methylated amorphous SiO2 (a model of SiOCH), with 2.8 Si-CH3 and 1.4 OH per nm², tricarbonyl(trimethylenemethane)ruthenium adsorbed on a full inhibitor layer of HCOOH (bound by HCOOH + OH* → CHO2* + H2O; 1.4 per nm²), less one molecule per cell,, 1.45 nm² cell, gas at 10 Pa; transition-state theory on optB88-vdW//r2SCAN+rVV10 (remark: not checked against measurements; one patch of a glass that a learned potential made; the slab may have a lower form; with estimated vibrations); log10(θ) at adsorption-desorption equilibrium for the intact molecule, 250 °C, reactions ignored -8.0
gas-phase dissociative electron attachment e⁻ + SeCl(NMe2) → Se(NMe2)⁻ + Cl; PBE0-D3(BJ)//ωB97X-D3(BJ) (remark: not checked against measurements); thermodynamic threshold energy at 0 K 1.26 eV
Sn vacancy in free-standing puckered monolayer SnS; dielectric-dependent range-separated hybrid r2SCAN (remark: one charge is never the lowest in HSE06 (negative U); such values missed their lab check); E(-/2-) - E_VBM 1.38 eV; E_CBM - E(-/2-) 1.70 eV; defect level ε(-1/-2) with respect to the vacuum level -4.29 eV
the reactant complex of the gas-phase ligand exchange PtF6 + Al(CH3)3 → Pt(CH3)F5 + Al(CH3)2F, triplet; r2SCAN-D4//ωB97X-D3(BJ) (remark: not checked against measurements; strong spin-orbit coupling is left out); relative enthalpy at 298 K (vs. separated reactants) -358.3 kJ mol⁻¹
the reaction cyclo[C(CH2CH3)(SiH3)CHCHCHCH]* → cyclo[C(CH2CH3)(SiH2)CHCHCHCH]* + H* on Ni/Si-terminated NiSi(111); r2SCAN+rVV10//rev-vdW-DF2 (remark: not checked against measurements); ΔE of reaction with adsorbates at infinite separation -0.97 eV
monoclinic HfO2(-111) hydroxylated to 2.3 bridged and 2.3 terminal OH groups/nm², N atom (in C9H17HfN2; bonded to 2 C and Hf, and to Hf of the surface; one of 2 alike) of the adsorbed product of the step O-H* + HfCp(NMe2)3 → O-Hf(C5H5)(NMe2)2* + HNMe2, coverage 0.76 per nm²; PBEsol ΔSCF on r2SCAN+rVV10 geometries (remark: its lab check passed, but had no case like this; the product may have lower forms); N 1s core-level binding energy (CLBE, from the surface's pre-adsorption vacuum level, aligned to one measured peak) 403.22 eV
wurtzite GaN, N_{i} center, charge 0, spin 1/2, about Cs symmetry, nucleus: Ga with 4 N at 1.89 to 1.94 Å, 2.63 Å from the atom with the most spin, mean of 2 alike; r2SCAN on HSE06 geometries; e²qQ/h for ⁶⁹Ga 23.8 MHz; atomic spin population (Voronoi partitioning) 0.032 electrons
Mo adatom at a close-packed step on Mo(110) with Co at alternate step-edge sites; PBEsol (remark: the added element's arrangement is assumed); distance to the nearest Mo atom at the step's foot 2.37 Å; Bader charge at the step's foot -0.08 e; unsigned Hirshfeld atomic spin moment at the foot of the step 0.02 μB